r2SCAN+SOC gives C12H10BiI3N2 (P-1) a VB spin splitting of 0.00 meV, a valence-band linear Rashba/Dresselhaus spin-splitting coefficient of 0.00 eV Å, a spin-orbit-induced spin splitting in the conduction band of 0.00 meV and a spin-splitting strength α in the conduction band of 0.00 eV Å. r2SCAN+SOC predicts that MgNa₂Cl₄ (Pbam) has a VB spin splitting of 0.00 meV, a valence-band linear Rashba/Dresselhaus spin-splitting coefficient of 0.00 eV Å, a spin-orbit-induced spin splitting in the conduction band of 0.00 meV and a spin-splitting strength α in the conduction band of 0.00 eV Å.